First-principles data

Compound  System  Functional  Remark  Cl 2p3/2 BE (vs. EF, one-point calibration to experiment) [eV]
bare Co(0001) surface  Cl atom (bonded to 3 Co of the surface) of reacted WOCl4 (split into Cl3OW (on Co) and Cl (on Co)), coverage 1.19 per nm²  r2SCAN ΔSCF on r2SCAN+rVV10 geometries  its lab check passed, but had no case like this; other products may be lower  198.58